We ran DD-RSH-CAM on Ir substituting for Al in Sr2AlNbO6 (Fm-3m) (1 in 4) and found that its calculated widest band gap in the vicinity of the Fermi level is 4.656 eV and its calculated E<sub>LUMO</sub> − E<sub>HOMO</sub> is 4.656 eV.
When an Ir substitutional on Pd in hexagonal PdTe (substituted fraction x = 1/16) is calculated with PET-OMat-S (machine-learned potential), the substitutional energy is 0.75 eV.
When MoBaSbO<sub>6</sub> (P312) is calculated with HSE06, the density of electronic states g(E) within roughly 0.2 eV on either side of the Fermi level is 0.239 states/eV per atom.
We ran PBEsol on a Gd substitutional on La in Ni<sub>9</sub>La<sub>2</sub>Si (Cmmm) (substituted fraction x = 1/6) and found that its substitutional energy is -0.33 eV.
We ran r2SCAN+D3(BJ)-ATM on V<sub>2</sub>TaNa<sub>9</sub>Te<sub>12</sub> (P3m1) (remark: doubtful: the cell and its end members may not have kept one structure) and found that its Na<sub>3</sub>VTe<sub>4</sub>–Na<sub>3</sub>TaTe<sub>4</sub> mixing energy (I-43m endmembers as reference) is 0.969 meV per atom.
When the (010) facet of AlIn<sub>4</sub>N<sub>5</sub> (Cm) (3.4 Å slab) is calculated with HISS (remark: doubtful: the cells may differ in a second way, such as a distortion that only some of them made, so their differences needn't come from the stated change), the electron affinity is 3.47 eV.
We ran vdW-DF-C09 on an atomically thin sheet of SnVS<sub>2</sub>Se<sub>2</sub> (P2/m) (1-layer slab) and found that its net spin moment is 0.15 μB/atom.
When Si<sub>2</sub>GeO<sub>6</sub> (Ima2) is calculated with rigid-ion Morse (force field), the cell volume per atom is 13.0 Å3/atom.
When neutral interstitial H in CoFeTa<sub>4</sub> (I422) (relative to the pure elements, supercell of 24 atoms) is calculated with PBEsol, the energy of formation is -0.34 eV.
When P substituting for Te in PtSeTe (P21/m) (25% P) is calculated with PBEsol, the unit cell dimension a is 4.927 Å, the cell parameter along the b axis is 3.854 Å, the c-axis length is 6.664 Å, the average distance from the dopant site to its 3 nearest neighbors is 2.419 Å and the ΔV<sub>atom</sub>/V<sub>atom</sub> is -4.580 %.
We ran r2SCAN+rVV10 on TiCrAlC (P-6m2) and found that its density of electronic states g(E) within roughly 0.2 eV on either side of the Fermi level is 0.674 states/eV per atom.
When neutral antisite Fe on the Cr sublattice in AlFeCrW (F-43m) (32-atom supercell) is calculated with PBEsol, the density of electronic states g(E) within roughly 0.4 eV on either side of the Fermi level is 0.886 states/eV per atom, the spin polarization near E<sub>F</sub> is -35.60 %, the total magnetization of the cell is 5.66 μ_B and the largest single-site spin moment (m<sub>max</sub>) is 0.630 μ_B.
When Sn substituting for Ga in MoMnGaC (P-3m1) (1 in 8) is calculated with v2-sregTM, the density of electronic states g(E) within roughly 0.4 eV on either side of the Fermi level is 0.454 states/eV per atom, the spin polarization near E<sub>F</sub> is -31.27 %, the total magnetization of the cell is 17.34 μ_B and the largest single-site spin moment (m<sub>max</sub>) is 2.319 μ_B.
We ran r2SCAN+D3(BJ) on the (100) surface of K2CN2 (C2/m) (8.1 Å film) and found that its electron affinity is 0.88 eV.
When the (11-20) facet of Zn<sub>2</sub>Au<sub>2</sub>CaSr (P-3m1) (6.8 Å slab) is calculated with BEEF-vdW, the E<sub>vac</sub> − E<sub>F</sub> is 3.48 eV.
We ran r2SCAN on the (100) facet of Pd<sub>2</sub>Ca<sub>2</sub>Sr (P4/mbm) (7.9 Å slab) and found that its surface energy γ is 0.55 J m⁻².
We ran PBEsol on P substituting for O (2-fold site) in Ba3As2O8 (R-3m) (1 in 16) and found that its total magnetization of the cell is 1.001 μ_B.
When a Ni substitutional on Pd in Ga<sub>2</sub>Au<sub>3</sub>Pd<sub>3</sub> (P-62m) (substituted fraction x = 1/9) is calculated with EV93, the density of electronic states g(E) within roughly 0.4 eV on either side of the Fermi level is 0.405 states/eV per atom.
We ran PET-OMat-S (machine-learned potential) on the (101) facet of NiMg<sub>5</sub> (P4/mmm) (9.0 Å slab) and found that its surface energy γ is 0.78 J m⁻².
We ran HSE06 on neutral antisite Al on the Ta sublattice in Al<sub>3</sub>Zn<sub>3</sub>Ta<sub>2</sub> (Pmmm) (relative to the pure elements, supercell of 32 atoms) (remark: doubtful: it includes the strain energy of another functional's geometry) and found that its energy of formation is 1.72 eV.
We ran PBEsol on SrNiCu2 (R3m) and found that its frequency of the lowest Γ-point optical mode (negative values denote imaginary frequencies) is 65.35 cm⁻¹.
When AlYCO (P6<sub>3</sub>mc) is calculated with LDA, the average high-frequency dielectric constant is 7.593, the directionally averaged long-wavelength refractive index is 2.756 and the Δn (n<sub>e</sub> − n<sub>o</sub>) is -0.388.
We ran AM05 on a Sn substitutional on Ge (site 2 of 3) in Ca<sub>5</sub>Ge<sub>3</sub>O<sub>11</sub> (P-1) (substituted fraction x = 1/6) (remark: doubtful: it includes the strain energy of another functional's geometry) and found that its substitutional energy is 1.07 eV.
We ran OFR2 on AlW<sub>2</sub>Ta (Immm) and found that its density of electronic states g(E) within roughly 0.4 eV on either side of the Fermi level is 0.928 states/eV per atom.